DFT results

Crystal  Space group  System  Method  Remark  Smallest-magnitude principal value of the ¹¹⁵In hyperfine tensor [MHz]  Principal ¹¹⁵In hyperfine coupling constant of intermediate magnitude [MHz]  Principal ¹¹⁵In hyperfine coupling constant of largest magnitude [MHz]
elemental silicon-I  -  interstitial Co complexed with substitutional In, charge 0, spin 1, about C3v symmetry, nucleus: In with 4 Si at 2.47 to 2.59 Å and 1 Co at 2.57 Å, part of the defect, 2.57 Å from the atom with the most spin  HSE06 hybrid DFT  the isotropic part lacks core polarization  6.78  6.78  -17.8
bixbyite diindium trioxide  Ia-3  In-site Mo complexed with In-site Ga, charge +1, spin 1, on the In site with 6 O at a mean 2.18 Å and the In site with 6 O at a mean 2.19 Å, about C1 symmetry, nucleus: In with 6 O at 2.16 to 2.27 Å, 3.38 Å from the atom with the most spin  HSE06 hybrid DFT  the isotropic part lacks core polarization  110  110  115
cubic indium monophosphide  F-43m  In-site Si complexed with P-site O, charge +1, spin 1/2, about Cs symmetry, nucleus: In with 1 O at 2.27 Å and 3 P at 2.55 to 2.65 Å, 4.02 Å from the atom with the most spin  HSE06 hybrid DFT  this charge is never the stable one; the isotropic part lacks core polarization  127  129  163